Calculated properties

O-vacancy defect near the Hf₀.₅Zr₀.₅O₂(100) (orthorhombic)/Al₂O₃ (amorphous) interface, layer: amorphous Al₂O₃, distance from interface 1: 0.0 Å, bonded atoms: 2 Al + 1 Hf + 1 Zr | TASK (remark: one site in one model; one charge is only metastable; the glass itself may hold the carrier; the same calculation in HSE06 missed its lab check) | (-1/-2) charge transition level above the VBM of orthorhombic Hf₀.₅Zr₀.₅O₂ 5.23 eV
otherwise clean Si(001)-2×1, reaction H* + H* → H2(g) (recombinative desorption) at facing atoms of two dimer rows (Si-H and Ge-H), 2.36 nm² cell | rev-vdW-DF2//r2SCAN+rVV10 (remark: not checked against measurements; a bare dimer is flat rather than buckled in some state; a state with two lone dangling bonds may have a lower, spin-polarized form; its electronic state is in doubt) | reaction energy ΔE before by-product desorption, products adsorbed 1.62 eV
an isolated pair of neutral Ba and Pt atoms, lowest electronic state found, classical scattering by the repulsive part of the potential, by centre-of-mass energy | scalar-relativistic ωB97M-V (remark: not checked against measurements) | momentum-transport cross section for collisions at 100 eV 5.62 Å² | momentum-transport cross section for collisions at 300 eV 3.82 Å² | momentum-transport cross section for collisions at 1000 eV 2.27 Å² | momentum-transport cross section for collisions at 3000 eV 1.28 Å²
gas-phase reaction Sn(NEtMe)4 + HF → SnF(NEtMe)3 + HNEtMe | r2SCAN-D4//PBE0-D3(BJ) (remark: not checked against measurements) | ΔH(298 K) of reaction -83.4 kJ mol⁻¹
SrPdIn2 (space group Cmcm), r2SCAN structure, axes a < c < b | PBEsol | ballistic-limit conductance per cross-sectional area, current crossing the (111) plane 0.421 ×10¹⁵ S/m²
gaseous AsO2Br, name: bromodioxoarsenic | PBE0-D3(BJ)//ωB97X-D3(BJ) (remark: not checked against measurements) | first vertical ionization energy 11.57 eV | adiabatic ionization energy 11.15 eV | vertical first electron affinity 1.59 eV | electron affinity (adiabatic) 3.09 eV | negative-ion vertical detachment energy 4.07 eV
surface reaction Rh(cyclo[C(CH₂)CHCHCHCH])(chd)(ads) → Rh(chd)(ads) + cyclo[C(CH₂)CHCHCHCH](ads) on Rh(211), chd: 1,3-cyclohexadiene | harmonic transition-state theory on RPBE//rev-vdW-DF2 (remark: no saddle, as the path falls straight to the products) | log10(k_rev/s⁻¹) at 300 °C, per site at unit coverages 5.7
amorphous HfO₂ with 6.7×10¹⁴ OH/cm², (cyclopentadienyl)tris(dimethylamido)hafnium adsorbed on a full inhibitor layer of ethanethiol (bound by EtSH + OH* → C2H5S* + H2O; 3.3 per nm²), 1.19 nm² supercell, gas pressure 10 Pa | transition-state theory on optB88-vdW//r2SCAN+rVV10 (remark: not checked against measurements; one patch of a glass that a learned potential made; with estimated vibrations) | log10(θ) at adsorption-desorption equilibrium for the intact molecule, 250 °C, reactions ignored -5.1
reaction Ta((CH3)3CN)(N(CH3)2)(NH2)* → Ta((CH3)3CN)(N(CH3)2)(NH)* + H* on N-terminated ε-TaN(10-11) | rev-vdW-DF2 (remark: this method missed its lab check) | forward barrier E_a,fwd, referenced to the adsorbed reactant 0.91 eV
Cl-covered Ru(0001) (6.0 Cl atoms per nm² on the terrace), etch step *RuO2Cl + *Cl → RuO2Cl2(g) (the Ru is an adatom, and takes Cl from the terrace), cell area 1.01 nm² | r2SCAN+rVV10 (remark: the saddle may be that of another motion) | interatomic Ru-Cl distance in the activated complex (bond made by the reaction) 3.80 Å | Ru-Cl distance at the transition state, a bond that the reaction breaks, shorter of two 2.31 Å | Ru-Cl distance at the transition state, a bond that the reaction breaks, longer of two 2.94 Å | lower bound on the imaginary frequency of the first-order saddle point 52 cm⁻¹
the transition state of the gas-phase protolysis AlH(CH3)2 + N2H4 → AlH(NH2NH)(CH3) + CH4, singlet path | ωB97X-D3(BJ) | H···C separation in the nascent bond 1.42 Å | Mayer bond order of the incipient H···C bond 0.45
CH3Cl adsorbed on Si-terminated IrSi(011) (axes b < a < c) | rev-vdW-DF2 | ΔZPE of adsorption 0.02 eV | net charge of the adsorbed species by Bader analysis 0.04 e | work function shift on adsorption at 1 adsorbate per 1.57 nm² -0.44 eV | highest-frequency harmonic mode of the adsorbate 3091 cm⁻¹
gas-phase reaction SiF3(Me-amd) → SiF3 + Me-amd, Me-amd: N,N'-dimethylacetamidinato | PBE0-D3(BJ) (remark: not checked against measurements) | DH_298 (bond dissociation enthalpy) 443.5 kJ mol⁻¹ | entropy change of the reaction at 298 K and 1 bar 193 J/(mol K)
interstitial Ru in amorphous SiBCN containing 8% H, charge state +1, averaged over cells | r2SCAN (remark: not checked against measurements; the glass is a bond-switching model; the guest binds to a flaw of the glass in some cells; charge or spin leaves the guest in some cells; an electronic state is unsure) | overall barrier to travel 10 Å from the most stable position 3.19 eV
diamond cubic silicon, substitutional platinum impurity adjacent to oxygen at an interstitial site, charge -1, Cs symmetry, atom: the defect's O, with 2 Si as neighbours | r2SCAN | largest wavenumber from the one-atom partial Hessian (rest of the lattice frozen) 1007 cm⁻¹ | middle principal Einstein frequency of the atom with the rest of the lattice held fixed 162 cm⁻¹ | Einstein wavenumber along the softest principal axis (all other atoms fixed) 137 cm⁻¹
non-crystalline In-Zn oxide of metal composition In:Zn = 2:1, nearest metal to an H on metal at interstitial H (charge -1) | LAK ΔSCF on r2SCAN geometries (remark: not checked against measurements; a learned potential made the glass; without the cell's charged background, about 0.2 eV higher per unit of positive charge; most sites probably have a lower form) | ΔE_B(Zn 2p) relative to the Zn average in the defect-free film (mean of 4 sites where the atom is Zn) -0.09 eV | Zn 2p BE shift vs. the defect-free film's Zn mean (lowest of 4 Zn sites) -0.35 eV | XPS binding-energy shift of Zn 2p from the zinc average in the defect-free film (highest value among 4 sites where the probed atom is Zn) 0.15 eV